{"formula": "Si dangling bond (backed by two O and one Ge) with added F near the interface of SiO2 on Ge(001)", "case": "z = 1.1 Å into amorphous SiO2, with z = 0 at interface 2", "xc": "HSE06", "remark": "one site in one model; the site was built around H, so may be tight; a lower structure may be missing; not checked against measurements", "ΔE_pass (molecular F2 reference, E_F at Ge midgap, negative if exothermic) [eV]": -4.76, "defect passivation energy with HF as the reactant and 1/2 H2 as the byproduct (Fermi energy at the center of the germanium bandgap, negative if exothermic) [eV]": -1.86}
{"formula": "an O vacancy with added F near the interface of amorphous HfO2 on amorphous In2O3", "case": "6.5 Å into the amorphous In2O3 from interface 1", "xc": "HISS", "remark": "one site in one model; a lower structure may be missing; not checked against measurements", "defect passivation energy, F2 molecule reference, mid-gap Fermi level of amorphous In2O3 (negative = energy released) [eV]": -3.58, "energy change on passivation from HF, evolving 1/2 H2, with the Fermi level at midgap of amorphous In2O3 (exothermic < 0) [eV]": -0.54}
{"formula": "nitrogen-incorporated SiO2 on Si(001)", "case": "Si dangling bond (backed by three Si, a model of the Pb1 centre) with added F near the interface, distance from interface 2 into the Si: 0.6 Å", "xc": "HISS", "remark": "one site in one model; the site was built around H, so may be tight; a lower structure may be missing; not checked against measurements", "ΔE_pass (molecular F2 reference, E_F at Si midgap, negative if exothermic) [eV]": -5.14, "defect passivation energy with HF as the reactant and 1/2 H2 as the byproduct (Fermi energy at the center of the silicon bandgap, negative if exothermic) [eV]": -2.10}
{"formula": "N vacancy with added F near the interface of Al2O3 on GaN(0001)", "case": "1.5 Å deep in GaN, interface 1, Ga-face (0001) GaN/Al2O3", "xc": "HISS", "remark": "one site in one model; the defect moves or rebonds away from this site; includes a wider rearrangement of the stack; not checked against measurements", "passivation reaction energy relative to F2 molecules, with the Fermi level at GaN midgap (negative if exothermic) [eV]": -3.33, "passivation reaction energy (negative if exothermic) from HF, releasing 1/2 H2 (Fermi level at mid-gap of GaN) [eV]": -0.29}
{"formula": "an O vacancy with added 2 F near the interface of amorphous HfO2 on amorphous In3GaZn2O8", "case": "6.4 Å into the amorphous In3GaZn2O8 from interface 1", "xc": "HISS", "remark": "one site in one model; a lower structure may be missing; not checked against measurements", "defect passivation energy, F2 molecule reference, mid-gap Fermi level of amorphous In3GaZn2O8 (negative = energy released) [eV]": -3.68, "ΔE for passivation by 2 HF with H2 released, negative if exothermic, E_F at mid-gap of a-In3GaZn2O8 [eV]": 2.41}
{"formula": "oxygen-vacancy–fluorine complex near the interface of an amorphous Al2O3 film on amorphous InGaZnO4", "case": "z = 5.1 Å into amorphous Al2O3, with z = 0 at interface 2", "xc": "r2SCAN", "remark": "one site in one model; includes a wider rearrangement of the stack; a lower structure may be missing; not checked against measurements", "defect passivation energy, F2 molecule reference, mid-gap Fermi level of amorphous InGaZnO4 (negative = energy released) [eV]": -2.77, "energy change on passivation from HF, evolving 1/2 H2, with the Fermi level at midgap of amorphous InGaZnO4 (exothermic < 0) [eV]": 0.05}
{"formula": "oxygen-vacancy–fluorine complex near the interface of an amorphous HfO2 film on amorphous InGaZn4O7", "case": "z = 0.9 Å into amorphous InGaZn4O7, with z = 0 at interface 2", "xc": "HISS", "remark": "one site in one model; a nearby site is lower; a lower state of another sort isn't counted; a lower structure may be missing; not checked against measurements", "defect passivation energy, F2 molecule reference, mid-gap Fermi level of amorphous InGaZn4O7 (negative = energy released) [eV]": -4.95, "energy change on passivation from HF, evolving 1/2 H2, with the Fermi level at midgap of amorphous InGaZn4O7 (exothermic < 0) [eV]": -1.91}
{"formula": "Si dangling bond (backed by two Si and one O) with added F near the interface of La-doped HfO2/SiO2 on Si(001)", "case": "d = 0.5 Å into Si, interface 1: upper Si(001)/SiO2", "xc": "r2SCAN", "remark": "one site in one model; the site was built around H, so may be tight; a lower structure may be missing; not checked against measurements", "ΔE_pass (molecular F2 reference, E_F at Si midgap, negative if exothermic) [eV]": -5.45, "defect passivation energy with HF as the reactant and 1/2 H2 as the byproduct (Fermi energy at the center of the silicon bandgap, negative if exothermic) [eV]": -2.63}
{"formula": "Se vacancy with added 2 F near the interface of amorphous HfO2 on monolayer WSe2", "case": "interface 1, 1.6 Å deep in the monolayer WSe2", "xc": "HISS", "remark": "one site in one model; not checked against measurements", "passivation reaction energy (negative if exothermic) exchanging atoms with F2 molecules (Fermi level at mid-gap of monolayer WSe2) [eV]": -7.88, "passivation reaction energy (negative if exothermic) from 2 HF, releasing H2 (Fermi level at mid-gap of monolayer WSe2) [eV]": -1.80}
{"formula": "oxygen vacancy with 2 incorporated fluorine atoms near the interface of amorphous SiO2 on amorphous InGaZnO4", "case": "z = 6.4 Å into amorphous InGaZnO4, with z = 0 at interface 1", "xc": "HSE06", "remark": "one site in one model; a nearby site is lower; a lower state of another sort isn't counted; a lower structure may be missing; not checked against measurements", "defect passivation energy, F2 molecule reference, mid-gap Fermi level of amorphous InGaZnO4 (negative = energy released) [eV]": -5.07, "ΔE for passivation by 2 HF with H2 released, negative if exothermic, E_F at mid-gap of a-InGaZnO4 [eV]": 0.74}
{"formula": "oxygen-vacancy–fluorine complex near the interface of an amorphous HfO2 film on amorphous InGa3Zn2O8", "case": "z = 0.7 Å into amorphous InGa3Zn2O8, with z = 0 at interface 1", "xc": "HSE06", "remark": "one site in one model; a nearby site is lower; a lower state of another sort isn't counted; a lower structure may be missing; not checked against measurements", "defect passivation energy, F2 molecule reference, mid-gap Fermi level of amorphous InGa3Zn2O8 (negative = energy released) [eV]": -2.28, "energy change on passivation from HF, evolving 1/2 H2, with the Fermi level at midgap of amorphous InGa3Zn2O8 (exothermic < 0) [eV]": 0.63}
{"formula": "oxygen-vacancy–fluorine complex near the interface of an amorphous HfO2 film on amorphous InGaZnO4", "case": "z = 0.8 Å into amorphous InGaZnO4, with z = 0 at interface 1", "xc": "HSE06", "remark": "one site in one model; a nearby site is lower; a lower state of another sort isn't counted; includes a wider rearrangement of the stack; a lower structure may be missing; not checked against measurements", "defect passivation energy, F2 molecule reference, mid-gap Fermi level of amorphous InGaZnO4 (negative = energy released) [eV]": -1.77, "energy change on passivation from HF, evolving 1/2 H2, with the Fermi level at midgap of amorphous InGaZnO4 (exothermic < 0) [eV]": 1.13}
{"formula": "oxygen-vacancy–fluorine complex near the interface of an amorphous Al2O3 film on amorphous InGaZn4O7", "case": "z = 1.9 Å into amorphous Al2O3, with z = 0 at interface 1", "xc": "HISS", "remark": "one site in one model; a lower structure may be missing; not checked against measurements", "defect passivation energy, F2 molecule reference, mid-gap Fermi level of amorphous InGaZn4O7 (negative = energy released) [eV]": -3.05, "energy change on passivation from HF, evolving 1/2 H2, with the Fermi level at midgap of amorphous InGaZn4O7 (exothermic < 0) [eV]": -0.01}
{"formula": "regular C-C bond with added 2 F near the interface of SiO2 on the polar faces of 4H-SiC (model 4)", "case": "1.1 Å deep in 4H-SiC, interface 1, Si-face (0001) 4H-SiC/SiO2", "xc": "HISS", "remark": "one site in one model; the defect moves or rebonds away from this site; not checked against measurements", "reaction energy ΔE for passivation with F2 molecules as the atom reservoir (ΔE < 0 if exothermic, E_F at midgap in 4H-SiC) [eV]": -3.46, "passivation reaction energy (negative if exothermic) from 2 HF, releasing H2 (Fermi level at mid-gap of 4H-SiC) [eV]": 2.62}
{"formula": "an O vacancy with added 2 F near the interface of HfO2/SiO2 on Si0.75Ge0.25(001) strained to Si", "case": "0.1 Å into the amorphous SiO2 from interface 1, the upper (001) face of Si0.75Ge0.25 against SiO2", "xc": "HISS", "remark": "one site in one model; not checked against measurements", "passivation reaction energy relative to F2 molecules, with the Fermi level at Si0.75Ge0.25 midgap (negative if exothermic) [eV]": -8.32, "passivation reaction energy (negative if exothermic) from 2 HF, releasing H2 (Fermi level at mid-gap of Si0.75Ge0.25) [eV]": -2.24}
{"formula": "dangling bond on twofold Si-coordinated N with F added near the Si4O5N2/Si(001) interface", "case": "z = 4.5 Å into amorphous Si4O5N2, with z = 0 at interface 2", "xc": "HISS", "remark": "one site in one model; the site was built around H, so may be tight; a lower structure may be missing; not checked against measurements", "ΔE_pass (molecular F2 reference, E_F at Si midgap, negative if exothermic) [eV]": -1.36, "defect passivation energy with HF as the reactant and 1/2 H2 as the byproduct (Fermi energy at the center of the silicon bandgap, negative if exothermic) [eV]": 1.68}